Simulation summary

Task: estimate the MACE-MPA-0 (machine-learned potential) result for the point defect Zn(Ag) in chalcopyrite silver aluminium diselenide (1/10 substitution).
Answer: substitution energy 0.0 eV

Task: estimate the r2SCAN meta-GGA result for the (100) face of AgSn4Se5 (silver tin selenide) in I4/m, tetragonal (film thickness 9.2 Å).
Answer: mean distance to the nearest neighbour 2.774 Å, distance between the film's outermost nuclei 8.274 Å and shortest distance between two atoms 2.727 Å

Task: estimate the N12 result for Li substituting for Zn (site 3 of 3) in Sr5Zn6 in C2/m (1 in 18).
Answer: density of states within about 0.4 eV of the Fermi level 0.832 states/eV per atom

Q: What does DFT (PBEsol) give for Cs3Au2Br (cesium gold bromide) in P4/mmm, tetragonal?
A: The volume is 37 Å³/atom.

Q: What does vdW-DF2 give for Mo10Zr10B2C13 in P-1, triclinic (small pair separation) (remark: doubtful: it includes the strain energy of another functional's geometry)?
A: The interaction energy of the pair (negative for attraction) is 0.018 eV.

Task: estimate the DFT (PBEsol) result for the (110) face of RuNi8 intermetallic in I4/mmm, tetragonal (film thickness 10.5 Å).
Answer: surface energy 2.6 J/m2

Task: estimate the DFT (PBEsol) result for Au5Cu6Zn intermetallic in Immm, orthorhombic.
Answer: bulk modulus 165 GPa

Q: What does r2SCAN meta-GGA give for the (110) surface of La4As2TeS in Imma (9.2 Å film)?
A: The surface energy is 0.6 J/m2.

Q: What does r2SCAN meta-GGA give for the (110) face of Co4Zn intermetallic in I4/m, tetragonal (film thickness 3.9 Å)?
A: The mean distance to the nearest neighbour is 2.327 Å, the distance between the film's outermost nuclei is 2.731 Å and the shortest distance between two atoms is 2.297 Å.

Task: estimate the r²SCAN+SOC result for the point defect V(Ca)^0 in CaMg2Rh intermetallic in Pnma, orthorhombic (simulation box of 32 atoms).
Answer: density of states within about 0.4 eV of the Fermi level 0.441 states/eV per atom

Q: What does r²SCAN+rVV10 give for the point defect Ru(Fe) in ferric fluoride in I4_1/amd, tetragonal (1/8 substitution)?
A: The substitution energy is 3.2 eV.

Q: What does MACE-MPA-0 (machine-learned potential) give for Sr2Pt2Al3 intermetallic in C2/m, monoclinic?
A: The bulk modulus is 64 GPa.

Task: estimate the HSE06 hybrid DFT result for PdPt5Cu4 intermetallic in P2/m, monoclinic.
Answer: computed band gap 0.0 eV

Task: estimate the DFT (PBEsol) result for the point defect V(Ti)^0 (site 3 of 3) in Ti5Te (titanium telluride) in Cmmm, orthorhombic (simulation box of 36 atoms).
Answer: density of states within about 0.4 eV of the Fermi level 1.319 states/eV per atom

Q: What does DFT (PBEsol) give for cobalt monoboride(110) surface in Pnma, orthorhombic (film thickness 6.5 Å)?
A: The ionization energy is 5.2 eV.

Q: What does DFT (PBEsol) give for NaAgMnTe2 (sodium silver manganese telluride) in P3m1, trigonal (remark: not the ground state)?
A: The largest spin moment on one atom is 4.311 μB.

Experiment gives CuSbS2 (Pnma) an ionisation energy of 4.98 eV (thermally treated, after in vacuo surface cleaning, residual Na and oxide, XPS).
Q: What does r2SCAN meta-GGA give for copper antimony disulphide(110) surface in C2/c, monoclinic (film thickness 9.8 Å)?
A: The ionization energy is 4.9 eV.

Q: What does r2SCAN meta-GGA give for Y6Zn3SiGe2 in C2/m?
A: The density is 5.634 g/cm³, the mean distance to the nearest neighbour is 3.062 Å, the lattice constant a is 10.18 Å, the lattice constant b is 6.883 Å, the lattice constant c is 7.832 Å and the β of the conventional cell is 104.0 °.

Task: estimate the r2SCAN meta-GGA result for Mn substituting for Cu in Ti3Ru2Cu in P4/mmm (1 in 4).
Answer: lattice constant a 3.060 Å, lattice constant c 9.127 Å, mean distance from the doped site to its 8 nearest neighbours 2.611 Å and change in volume per atom -0.857 %

Task: estimate the r2SCAN meta-GGA result for a neutral C interstitial in Ba2PtCuSb2 in P-6m2 (24-atom cell).
Answer: largest shift of a host atom 0.871 Å

Q: What does HSE12s give for the (101) surface of Mg4In5Ga in P4/mmm (12.8 Å film) (remark: doubtful: it includes the strain energy of another functional's geometry)?
A: The surface energy is 0.7 J/m2.

Q: What does r²SCAN+D3(BJ) give for the point defect V(Bi)^0 in SrBi2Al2O7 (strontium bismuth aluminum oxide) in R32, rhombohedral (simulation box of 48 atoms)?
A: The net spin moment of the cell is 3 μB and the largest spin moment on one atom is 0.735 μB.

Q: What does r²SCAN+D3(BJ) give for the point defect N(Se) (next to 1 Pt and 2 Sn) in VSn2PtSe8 (vanadium tin platinum selenide) in P2/m, monoclinic (1/16 substitution)?
A: The substitution energy is 2.8 eV.

Task: estimate the r2SCAN meta-GGA result for the (11-20) surface of CaTiSb2 in R3m (8.1 Å film).
Answer: surface energy 0.7 J/m2